Calculated properties

| compound | case | method | deformation energy of the surface [eV] | adsorbate preparation energy [eV] | adsorbate-surface interaction energy E_int at the adsorbed geometry [eV] | nonlocal dispersion contribution to the adsorption energy [eV] | adsorption-induced change in zero-point energy [eV] | maximum adsorbate vibrational wavenumber (harmonic approximation) [cm⁻¹] |
|---|---|---|---|---|---|---|---|---|
| CCl₄ adsorbate on the (101) surface of α-cristobalite SiO₂ with a single silanol coverage of 4.9 per nm² | coverage 0.61 per nm², intact | r2SCAN+rVV10 | 0.07 | 0.00 | -0.49 | -0.26 | 0.01 | 759 |